DFT results

crystal; symmetry; measured; method; result
Li6GaSi; R3m; -; r2SCAN; volume 15.2 Å³ per atom
MoTe₃; Imm2; -; r²SCAN+D4; volume 38.7 Å³ per atom
manganese(III) oxyhydroxide; Cc; MnO(OH) (monoclinic, P21/c): density 4.3 g/cm³ (298 K); r²SCAN+U+rVV10; density 3.98 g/cm³
TiNiBC; P4/nmm; -; r2SCAN; computed band gap 0.00 eV